Computed values

monoclinic zirconium oxide in No. 14, Ga(Zr)–Al(Zr) center, charge -1, spin 1/2, about C1 symmetry, nucleus: Zr with 7 O at 2.05 to 2.28 Å, 3.44 Å from the atom with the most spin by PBEsol on HSE06 geometries (remark: this charge is never the stable one; the isotropic part is numerically unsure by about 3 MHz; the isotropic part lacks core polarization) → isotropic component of the ⁹¹Zr hyperfine tensor 3.20 MHz